crystal, space group, theory, calculated Eg (direct) [eV]
BaNiC2, "Cmcm, No. 63", hybrid DFT (HSE06), 0.88
SrMgSiSe4, "I-4, No. 82", DFT (PBE), 1.94
rhombohedral Sb2Te3, R-3m, hybrid DFT (HSE06), 0.44
K2CuO2, "Immm, No. 71", r²SCAN+rVV10, 1.32